Computed values

At the LAK on r2SCAN geometries level, an O atom (bonded to 3 In at 2.07 to 2.16 Å) in reduced-density amorphous InGaZnO4 (ρ = 4.75 g cm⁻³) (defect-free quenched configuration #8) (remark: such values missed their lab check; a learned potential made the glass) shows a ¹⁷O QCC (C_Q) of 3.58 MHz.
According to ωB97M-V/SMD//B3LYP-D4, Si–N scission by OH⁻(aq) at Si(OH)2-NH in cyclo-Si(OH)2NH(SiH2NH)3 (Si3N4 cluster model) (3 additional explicit H₂O, etchant at 1 mol L⁻¹, associative reaction path) (remark: this method missed its lab check) has an E_elec(PC) rel. to isolated reactants of -104.6 kJ/mol.
At the transition-state theory on optB88-vdW//r2SCAN+rVV10 level, the reaction F* + Hf(NMe2)4 → NMe2* + HfF(NMe2)3 (Hf(NMe2)4 = tetrakis(dimethylamido)hafnium) on a-Si3N4 surface at coverages of 4.3 nm⁻² for F and 4.3 nm⁻² for NH (supercell area 1.16 nm², p_gas = 10 Pa) (remark: r2SCAN+rVV10 missed its lab check on sticking probabilities; its edge-sharing tetrahedra may be unusually reactive; one patch of a glass that a learned potential made; the slab has a lower form; with estimated vibrations) shows a log10 of the net rate per site in s⁻¹ at 150 °C, ignoring competing reactions of -0.8, a log10 of the net rate per site in s⁻¹ at 250 °C, ignoring competing reactions of -1.7, a log10 of the net rate per site in s⁻¹ at 350 °C, ignoring competing reactions of -2.3 and a log10 of the net rate per site in s⁻¹ at 450 °C, ignoring competing reactions of -2.7.
At the r2SCAN+rVV10 level, a free-standing (111) film of 3 cation layers cut from polar orthorhombic (Pca21) ZrO2 (polar axis c, with 4 × (O replaced by 2 F) on each face per 46 Å² cell) (remark: not checked against measurements; it may have no barrier to the lower form; only metastable) shows a mean bond length of oxygen with 3 cation neighbours on the negatively polarised face of 2.04 angstrom, an average Bader charge of O bonded to 3 cations at the negative polar face of -1.25 e, a mean bond length of oxygen with 4 cation neighbours on the negatively polarised face of 2.23 angstrom and an average Bader charge of O bonded to 4 cations at the negative polar face of -1.35 e.